Calculated properties

compound	symmetry	system	functional	remark	substitutional energy [eV]
HgTeSe2	-	sulfur on the selenium site (SSe) in a sheet, substituted fraction x = 1/24	DFT (PBEsol)	-	0.01
HfZrSeTe3	Cm, monoclinic	arsenic on the tellurium site (AsTe) (site 2 of 3), substituted fraction x = 1/18	r2SCAN+D3(BJ)	-	0.82
ScTiNi4Al2	P4/mmm, tetragonal	tantalum on the titanium site (TaTi), substituted fraction x = 1/4	PET-OMat-S (machine-learned potential)	-	0.50
AuCu6Sn5	P-6m2, hexagonal	palladium on the copper site (PdCu) (site 1 of 3), substituted fraction x = 1/18	optB88-vdW	doubtful: it includes the strain energy of another functional's geometry	-1.02
hcp ruthenium metal	-	magnesium on a lattice site (MgRu), substituted fraction x = 1/36	DFT (r2SCAN)	-	0.75
La3Ir2PtSn3	P31m, trigonal	indium on the tin site (InSn), substituted fraction x = 1/9	DFT (PBEsol)	-	0.44
Hf4Ti2Al3C3	C2/c, monoclinic	germanium on the carbon site (GeC) (site 2 of 2), substituted fraction x = 1/6	DFT (r2SCAN)	-	3.52
beta-zinc diphosphide	-	gold on the phosphorus site (AuP) (site 4 of 4), substituted fraction x = 1/16	rVV10	doubtful: it includes the strain energy of another functional's geometry	1.48
In3Ga2AsSb4	C2, monoclinic	cadmium on the gallium site (CdGa) (site 2 of 2), substituted fraction x = 1/6	r2SCAN+D4	doubtful: it includes the strain energy of another functional's geometry	0.59
YNiAu	P21/c, monoclinic	indium on the gold site (InAu), substituted fraction x = 1/8	hybrid DFT (HSE06)	-	0.24
ZrTaS2Te2	P3m1	V substituting for Ta, 1 in 4	HSE06+D3(BJ)	-	-0.88
TeSe3O	P1	Bi substituting for Se (site 4 of 6), 1 in 18	r2SCAN+rVV10	-	0.97
RuNi3Al4	P4/mmm, tetragonal	iron on the nickel site (FeNi) (next to 8 Al and 6 Ni), substituted fraction x = 1/12	hybrid DFT (HSE06)	-	1.12
zeta′-Au5Sn	-	antimony on the gold site (SbAu) (next to 9 Au and 3 Sn), substituted fraction x = 1/20	SG4	doubtful: it includes the strain energy of another functional's geometry	0.54
NbRh	Pmma, orthorhombic	copper on the rhodium site (CuRh) (site 1 of 2), substituted fraction x = 1/12	DFT (r2SCAN)	-	1.13
Ti5C4O	R-3m	N substituting for C (site 1 of 2), 1 in 16	DFT (r2SCAN)	-	-1.62
Fr4AuBr3	Cmmm, orthorhombic	copper on the gold site (CuAu), substituted fraction x = 1/4	hybrid DFT (HSE06)	-	1.38
tritin tetroxide	P21/c, monoclinic	selenium on the tin site (SeSn) (6-fold site), substituted fraction x = 1/12	BEEF-vdW	-	4.47
yttrium tetraboride	P4/mbm, tetragonal	vanadium on the yttrium site, substituted fraction x = 1/8	DFT (r2SCAN)	doubtful: it includes the strain energy of another functional's geometry	4.47
Co2Al5	P63/mmc, hexagonal	rhenium on the cobalt site (ReCo) (12-fold site), substituted fraction x = 1/8	DFT (PBEsol)	-	1.13
Y2AgZn4Al3	C222, orthorhombic	cadmium on the zinc site (CdZn) (site 2 of 3), substituted fraction x = 1/12	BEEF-vdW	doubtful: it includes the strain energy of another functional's geometry	0.50
eta-carbide Nb3Cr3C	-	tantalum on the niobium site (TaNb), substituted fraction x = 1/12	DFT (PBEsol)	-	-0.20
V4AuC2S	P-6m2	Ti substituting for V (site 2 of 2), 1 in 16	PET-OMat-S (machine-learned potential)	-	-0.73
Zn4SSe3	P-4m2, tetragonal	cadmium on the zinc site (CdZn) (next to 4 Se), substituted fraction x = 1/16	r2SCAN+rVV10	-	0.38